crystal, space group, method, result
SrIr₃Ga₄, P4/mmm, DFT-r2SCAN, elastic stiffness constant C11 191 GPa; elastic stiffness constant C12 85.2 GPa; elastic stiffness constant C13 117 GPa; elastic stiffness constant C33 197 GPa; elastic stiffness constant C44 40.6 GPa; elastic stiffness constant C66 22.7 GPa
CuPdScO4, Imma, DFT-r2SCAN, elastic stiffness constant C44 48.2 GPa; elastic stiffness constant C55 56.6 GPa; elastic stiffness constant C66 46.3 GPa
Y₅As₄Te, Immm, r2SCAN+rVV10, elastic stiffness constant C44 40.0 GPa; elastic stiffness constant C55 84.3 GPa; elastic stiffness constant C66 41.1 GPa
Zn₃GaO₄, I-42m, DFT-r2SCAN, elastic stiffness constant C11 178 GPa; elastic stiffness constant C12 125 GPa; elastic stiffness constant C13 124 GPa; elastic stiffness constant C33 178 GPa; elastic stiffness constant C44 55.2 GPa; elastic stiffness constant C66 55.1 GPa